At the GGA-PBEsol level, LaInO3 [R-3c] shows a highest zone-centre vibration of the computed cell of 627.3 cm⁻¹.
According to HSE, orthorhombic Br1 Cl2 I3 In2 Mg2 [Fmmm] has a highest zone-centre vibration of the computed cell of 331.7 cm⁻¹.
At the BLYP level, cubic F1 Li3 O4 S1 [P4̄3m] shows a highest zone-centre vibration of the computed cell of 1009 cm⁻¹.
According to r²SCAN, orthorhombic La1 O2 Sc1 Se2 [Aea2] has a highest zone-centre vibration of the computed cell of 549.1 cm⁻¹.
According to GGA-PBEsol, chalcopyrite lithium indium telluride has a highest zone-centre vibration of the computed cell of 328.6 cm⁻¹.
According to SevenNet-l3i5 (machine-learned potential), monoclinic Mo1 Nb4 Ta2 W5 [Cm] has a highest zone-centre vibration of the computed cell of 226.5 cm⁻¹ and an energy of mixing from TaNb2Mo3 and TaNb2W3 in the P2/m structure of 0.441 meV/atom.
At the r²SCAN level, monoclinic Al4 As3 In2 P1 Sb2 [C2] shows a highest zone-centre vibration of the computed cell of 375.9 cm⁻¹ and an energy of mixing from InAl2P2Sb and InAl2As2Sb in the Imm2 structure of 0.166 meV/atom.
At the PET-OMAD-S (machine-learned potential) level, tetragonal Ag1 B1 Se2 [I4̄2d] shows a highest zone-centre vibration of the computed cell of 572.0 cm⁻¹.